Calculated properties

| compound | space group | method | result |
|---|---|---|---|
| In4GaSn2 | R-3m, no. 166 | DFT (r2SCAN) | per-atom electron population of the occupied Ga(4p) states 1.9; normalized first moment of the occupied Ga 4p projected density of states about EF -3.19 eV; per-atom electron population of the occupied Sn(5s) states 1.4; normalized first moment of the occupied Sn 5s projected density of states about EF -6.90 eV; per-atom electron population of the occupied Sn(5p) states 2.5; normalized first moment of the occupied Sn 5p projected density of states about EF -2.85 eV |
| InTiS2 | R-3m | DFT (r2SCAN) | per-atom electron population of the occupied In(5s) states 1.4; normalized first moment of the occupied In 5s projected density of states about EF -4.60 eV; per-atom electron population of the occupied In(5p) states 1.5; per-atom electron population of the occupied Ti(3d) states 2.7; normalized first moment of the occupied Ti 3d projected density of states about EF -3.53 eV; per-atom electron population of the occupied S(3p) states 4.6 |
| ordered Hf2.5Zr0.5Ru2 | P4/mmm, no. 123 | DFT (r2SCAN) | per-atom electron population of the occupied Hf(5d) states 2.9; normalized first moment of the occupied Hf 5d projected density of states about EF -2.65 eV; per-atom electron population of the occupied Zr(4d) states 3.2; normalized first moment of the occupied Zr 4d projected density of states about EF -1.21 eV; per-atom electron population of the occupied Ru(4d) states 7.4; normalized first moment of the occupied Ru 4d projected density of states about EF -2.80 eV |
| Eu5Si3H | I422 | DFT (r2SCAN) | per-atom electron population of the occupied Eu(5d) states 1.5; normalized first moment of the occupied Eu 5d projected density of states about EF -2.23 eV; per-atom electron population of the occupied Eu(4f) states 6.8; normalized first moment of the occupied Eu 4f projected density of states about EF -0.35 eV; per-atom electron population of the occupied Si(3p) states 3.0; normalized first moment of the occupied Si 3p projected density of states about EF -1.62 eV |